Calculated properties

1. Ni₂CaGe₂ (space group I4/mmm): DFT-PBEsol atomic volume 16.1 Å³ per atom
2. Mo₃NbN₄ (space group P6̄m2): r2SCAN+SOC atomic volume 10.2 Å³ per atom